Calculated properties

α-CoV₂O₆ (C2/m, #12) was studied in r²SCAN+U, where its energy of formation equals -2.12 eV per atom. Within r²SCAN+rVV10, Rb₂HoPuTe₄ (P2/m, #10) is found to have an energy of formation of -1.55 eV per atom. Within DFT (r2SCAN), Ti₂AgGa (P4/mmm, #123) is found to have an electrons per atom (filled shells, Ti 3d) of 2.9, a band centre from the Fermi level (filled shells, Ti 3d) of -1.59 eV, an electrons per atom (filled shells, Ag 4d) of 9.7, a band centre from the Fermi level (filled shells, Ag 4d) of -5.30 eV, an electrons per atom (filled shells, Ga 4s) of 1.1 and a band centre from the Fermi level (filled shells, Ga 4s) of -7.03 eV. GaSnO₂ (R3̄m, #166) was studied in DFT (r2SCAN), where its field gradient Vzz (Ga) equals 3.72 ×10²¹ V/m², its field gradient's asymmetry (Ga) equals 0.00, its quadrupole coupling size (Ga) equals 15.4 MHz, its highest NQR line (Ga) equals 7.69 MHz, its field gradient Vzz (Sn) equals 18.9 ×10²¹ V/m² and its field gradient's asymmetry (Sn) equals 0.00. Within DFT (r2SCAN), ordered Ba₀.₅Ca₀.₅IrN (P4̄m2, #115) is found to have a states at the Fermi level of 0.28 per eV per atom. Within r²SCAN+rVV10, NaTl2AsI6 (R3) is found to have an electrons per atom (filled shells, I 5p) of 5.3 and a band centre from the valence band top (filled shells, I 5p) of -1.50 eV. ReO₃Cl (P2₁/c, #14) was studied in r²SCAN+rVV10, where its energy of formation equals -1.46 eV per atom. Within DFT (r2SCAN), La6Ir3P (P21/m) is found to have an energy of formation of -0.91 eV per atom. Within DFT (r2SCAN), CdGe(PO4)2 (C2/m) is found to have a mean electron mass of 0.43 electron masses. Within DFT (r2SCAN), CaIrB (Cmce, #64) is found to have a field gradient Vzz (Ca) of -2.58 ×10²¹ V/m², a field gradient's asymmetry (Ca) of 0.40, a quadrupole coupling size (Ca) of 2.55 MHz, a highest NQR line (Ca) of 0.537 MHz, a field gradient Vzz (B) of -2.04 ×10²¹ V/m² and a field gradient's asymmetry (B) of 0.93. La₂AgGa₃Al₄ (P4̄m2, #115) was studied in DFT (r2SCAN), where its wavelength (dip in reflectance) equals 460 nm and its reflectance (dip in reflectance) equals 57 %. CaEu2OsO6 (P21/c) was studied in DFT (r2SCAN), where its energy of formation equals -2.64 eV per atom. Sr₂Ca₂Bi₂O (I4/mmm, #139) was studied in r²SCAN+rVV10, where its nearest neighbours (Ca–O) equals 2.41 Å, its nearest neighbours (Sr–O) equals 2.80 Å and its nearest neighbours (Ca–Bi) equals 3.33 Å. BaHo2ZnO5 (Pnma) was studied in DFT (r2SCAN), where its mean Bader basin volume (Ba) equals 22.6 Å³, its mean Bader basin volume (Ho) equals 12.6 Å³, its mean Bader basin volume (Zn) equals 9.3 Å³ and its mean Bader basin volume (O) equals 13.1 Å³. K₂FeSe₂ (Ibam, #72) was studied in r²SCAN+rVV10, where its electron mass (along c) equals 1.0 m_e and its electron mass (along a) equals 15 m_e. Li₄ScOsO₆ (C2, #5) was studied in DFT (r2SCAN), where its bulk over shear modulus equals 1.65, its longitudinal sound speed equals 5.87 km/s, its transverse sound speed equals 3.40 km/s, its mean sound speed equals 3.77 km/s, its Debye temperature equals 532 K and its minimum lattice thermal conductivity equals 1.6 W/(m K).